Simulation summary

[r2SCAN] Cd3HgMg2O6 (P1): directionally averaged hole effective mass (harmonic mean) = 0.643 m_e, energy of mixing ΔE_mix (reference states: Hg2MgO3 and Cd2MgO3, both in space group Cmc21) = -1.202 meV atom⁻¹
[TASK] NaErCl4 (P2/c, #13): largest local magnetic moment (spin contribution) = 2.882 Bohr magnetons
[r2SCAN] TaMoIr2 (P4/mmm): a-axis length = 3.965 Å, cell length c = 3.885 Å
[mBEEF] YNiIn2 (Cmcm, #63), (001)-oriented surface, slab thickness = 3.6 Å: work function Φ = 4.0 eV
[HSE06] Ta2Nb2V3C7 (R-3m, #166), Si on the C site (Si_C) (next to 6 V), with 14.3% silicon: density of electronic states g(E) within roughly 0.4 eV on either side of the Fermi level = 0.408 states/eV per atom
[GAM] Ag5Al7 (Pm, #6), Cd on the Ag site (Cd_Ag) (site 1 of 4), site fraction 1/10: density of electronic states g(E) within roughly 0.4 eV on either side of the Fermi level = 0.371 states/eV per atom
[HSE06] ScZnIn2 (Cmcm, #63), (001)-oriented surface, slab thickness = 7.4 Å: calculated E_gap = 0.0 eV
[PBEsol+DMFT] Na2CoS2 (Ibam, #72), As on the S site (As_S), site fraction 1/12: highest long-lived on-site d-electron moment in the paramagnetic (PM) phase = 1.871 Bohr magnetons, maximum short-time (τ = 0) d-shell moment = 2.078 Bohr magnetons